At the DFT (r2SCAN) level, Ba₃Mg₃Sb₂AsH₃ in R3 shows a ρ_calc of 4.503 g/cm3, an average nearest-neighbor distance of 2.319 Å, a unit-cell parameter a of 8.084 Å, a c of 15.76 Å, an As–neighbour distance averaged over the 3 closest atoms of 2.619 Å and a Sb–neighbour distance averaged over the 3 closest atoms of 2.809 Å.
According to DFT (r2SCAN), TiZnIn₂ in P4/mmm has a ρ_calc of 7.679 g/cm3, an average nearest-neighbor distance of 2.959 Å, a unit-cell parameter a of 4.236 Å, a c of 4.131 Å and an average of the 12 shortest interatomic distances from the Ti site of 2.971 Å.
At the DFT (r2SCAN) level, SnGe₅C₂ in R3m shows a ρ_calc of 5.600 g/cm3, an average nearest-neighbor distance of 2.132 Å, a unit-cell parameter a of 3.734 Å, a c of 37.26 Å and an average of the 4 shortest interatomic distances from the C site of 2.090 Å.
According to DFT (r2SCAN), TiTaWAl in P4mm has a ρ_calc of 11.11 g/cm3, an average nearest-neighbor distance of 2.758 Å and a Ta–neighbour distance averaged over the 14 closest atoms of 2.966 Å.
According to DFT (PBEsol), MnAlGe (manganese aluminum germanide) in I4mm has a ρ_calc of 6.717 g/cm3, an average nearest-neighbor distance of 2.511 Å, a unit-cell parameter a of 3.089 Å, a c of 8.009 Å and an average of the 14 shortest interatomic distances from the Ge site of 2.728 Å. As measured, MnAlGe (tetragonal, P4/nmm) has a density of 5.65 g/cm³.
At the r2SCAN+D3(BJ) level, SnPtS₄ in P3m1 (2 + 2 superlattice) shows a ρ_calc of 5.833 g/cm3, an average nearest-neighbor distance of 2.474 Å, a unit-cell parameter a of 3.594 Å, a c of 22.50 Å, a Sn–neighbour distance averaged over the 6 closest atoms of 2.551 Å and a Pt–neighbour distance averaged over the 6 closest atoms of 2.398 Å.
At the DFT (r2SCAN) level, Na₂TiF₆ (sodium fluorotitanate) in P6̄2m shows a ρ_calc of 3.705 g/cm3, an average nearest-neighbor distance of 2.074 Å, a unit-cell parameter a of 5.722 Å, a c of 3.284 Å and an average of the 9 shortest interatomic distances from the Ti site of 2.069 Å. As measured, Na2TiF6 (hexagonal, P-3m1) has a density of 2.78 g/cm³.
According to r2SCAN+D3(BJ), Cd2SCl2 in P-3m1 has a ρ_calc of 4.780 g/cm3, an average nearest-neighbor distance of 2.659 Å, a unit-cell parameter a of 3.839 Å, a c of 8.919 Å and an average of the 6 shortest interatomic distances from the Cd site of 2.680 Å.
At the DFT (r2SCAN) level, Ti₂WPt in Fm3̄m shows a ρ_calc of 12.78 g/cm3, an average nearest-neighbor distance of 2.716 Å, a unit-cell parameter a of 6.272 Å and an average of the 8 shortest interatomic distances from the Pt site of 2.716 Å.
According to r2SCAN+D3(BJ), HfZr₂S₆ in P3̄1m has a ρ_calc of 4.516 g/cm3, an average nearest-neighbor distance of 2.545 Å, a unit-cell parameter a of 6.334 Å, a c of 5.855 Å and a S–neighbour distance averaged over the 3 closest atoms of 2.555 Å.
According to DFT (r2SCAN), NiAs-type IrSb has a ρ_calc of 13.32 g/cm3, an average nearest-neighbor distance of 2.711 Å, a unit-cell parameter a of 4.030 Å, a c of 5.566 Å and an average of the 6 shortest interatomic distances from the Sb site of 2.711 Å. Measurements on IrSb (P63/mmc) find a = 3.987, c = 5.521 Å (NiAs type).
At the DFT (r2SCAN) level, Mg₄Se₃O₅ in R3 shows a ρ_calc of 4.127 g/cm3, an average nearest-neighbor distance of 1.896 Å, a unit-cell parameter a of 7.747 Å, a c of 9.617 Å, an avg. NN distance (O) of 1.749 Å and an avg. NN distance (Se) of 1.892 Å.